With vdW-DF-cx, we obtain for magnesium tetrahydroaluminate (MgAl2H8) (C2/m) a magnetic moment per atom of 0.00 μ_B/atom. Calculations on SrLi2GeSe4 (I-42m) with DFT-r2SCAN yield a magnetic moment per atom of 0.00 μ_B/atom. Calculations on Fe3Sb (I4/mmm) with DFT-r2SCAN yield a magnetic moment per atom of 1.98 μ_B/atom. With DFT-r2SCAN, we obtain for Cs2CoH7 (P-42m) a magnetic moment per atom of 0.00 μ_B/atom.